DFT results

SiO2 (amorphous, 4.1 surface OH per nm²), C atom (bonded to H, 2 C and Mg; one of 6 alike) of intact adsorbed MgCp2, 0.69 nm⁻² coverage / HSE06 ΔSCF on r2SCAN+rVV10 geometries (remark: its lab check passed, but had no case like this; one small patch, and a learned potential made the glass; the surface is metastable, as it has a lower form; partly dissociated, with a bond stretched by over 18%) / core-level C 1s binding energy (from the vacuum level of the adsorbate-free surface, calibrated to one measured line): 288.85 eV
bare Cu(111), C atom (in C6H15InN; bonded to 3 H and N; one of 2 alike) of reacted (3-dimethylaminopropyl)dimethylindium (split into C6H15InN (on Cu) and CH3 (on Cu)), coverage 1.14 per nm² / RPBE ΔSCF on r2SCAN+rVV10 geometries (remark: its lab check passed, but had no case like this; other products may be lower) / core-level C 1s binding energy (from the Fermi level, calibrated to one measured line): 285.68 eV
Ir(111) (clean surface), C atom (in C8H13Pt; bonded to H and 2 C, and to Ir of the surface; one of 2 alike) of the adsorbed product of the step Pt(MeCp)Me3 → Pt(MeCp)Me2* + Me*, 0.98 nm⁻² coverage / r2SCAN ΔSCF on r2SCAN+rVV10 geometries (remark: its lab check passed, but had no case like this; the product may have lower forms) / core-level C 1s binding energy (from the Fermi level, calibrated to one measured line): 283.64 eV
clean α-Al2O3(0001) slab, C atom (bonded to H and 2 C; one of 5 alike) of intact adsorbed MgCp2, 0.73 nm⁻² coverage / PBEsol ΔSCF on r2SCAN+rVV10 geometries (remark: its lab check passed, but had no case like this; partly dissociated, with a bond stretched by over 18%) / core-level C 1s binding energy (from the vacuum level of the adsorbate-free surface, calibrated to one measured line): 289.02 eV
Ru(0001) (clean surface), C atom (in CH3Al; bonded to 3 H and Al) of reacted AlHMe2 (split into CH4Al (on Ru) and CH3 (on Ru)), 0.99 nm⁻² coverage / PBEsol ΔSCF on r2SCAN+rVV10 geometries (remark: its lab check passed, but had no case like this; other products may be lower) / core-level C 1s binding energy (from the Fermi level, calibrated to one measured line): 283.44 eV
Mo(110), with half a layer of O in threefold hollows (2×1), C atom (bonded to O, and to 2 Mo of the surface) of intact adsorbed CO, coverage 0.89 per nm² / RPBE ΔSCF on r2SCAN+rVV10 geometries / core-level C 1s binding energy (from the Fermi level, calibrated to one measured line): 285.13 eV
hydrogen-passivated Si(100)-2×1 surface with a single H on every dimer atom, C atom (in C6H15O3Si; bonded to 3 H and C; one of 3 alike) of the adsorbed product of the step Si-H* + Si(OEt)4 → Si-Si(OEt)3* + EtOH, 0.85 nm⁻² coverage / HSE06 ΔSCF on r2SCAN+rVV10 geometries (remark: its lab check passed, but had no case like this; the product may have lower forms) / core-level C 1s binding energy (from the vacuum level of the adsorbate-free surface, calibrated to one measured line): 289.81 eV
clean monoclinic HfO2(-111) surface, C atom (bonded to 2 H, O and C) of intact adsorbed EtOH, 0.76 nm⁻² coverage / r2SCAN ΔSCF on r2SCAN+rVV10 geometries (remark: its lab check passed, but had no case like this) / core-level C 1s binding energy (from the vacuum level of the adsorbate-free surface, calibrated to one measured line): 291.89 eV
bare C54-phase TiSi2(001), C atom (bonded to H and 2 C, and to Ti of the surface) of intact adsorbed MgCp2, 0.64 nm⁻² coverage / RPBE ΔSCF on r2SCAN+rVV10 geometries (remark: its lab check passed, but had no case like this; the thin slab distorts; the surface is metastable, as it has a lower form; partly dissociated, with a bond stretched by over 18%) / core-level C 1s binding energy (from the Fermi level, calibrated to one measured line): 284.09 eV
gaseous (1,5-cyclooctadiene)dimethylplatinum (PtMe2(cod)), C atom (bonded to H, 2 C and Pt; one of 4 alike), in the isolated-molecule limit / r2SCAN ΔSCF on r2SCAN+rVV10 geometries (remark: its lab check passed, but lacked some of these elements) / core-level C 1s binding energy (from the vacuum level, calibrated to one measured line): 290.15 eV / core-level C 1s binding-energy shift (relative to C bonded to 4 H in gaseous CH4): -0.69 eV / initial-state part of the C 1s shift (relative to C bonded to 4 H in gaseous CH4): 1.10 eV / final-state (screening) part of the C 1s shift (relative to C bonded to 4 H in gaseous CH4): -1.79 eV